First-principles data

MoAsP in Cmc21 | PBEsol, fully quasi-harmonic | fully quasi-harmonic average linear thermal expansivity at 300 K using the PBEsol functional: 6.5 ×10⁻⁶ K⁻¹
ErCd2Ga2 in I4/mmm | DFT (PBEsol) | fully quasi-harmonic average linear thermal expansivity at 300 K using the PBEsol functional: 19.4 ×10⁻⁶ K⁻¹ | PBEsol percentage of the other modes' thermal expansion cancelled at 300 K by phonons that stiffen on expansion: 0.0 % | mean linear CTE mismatch vs 21 × 10⁻⁶/K at 300 K (PBEsol): 3.7 ×10⁻⁶ K⁻¹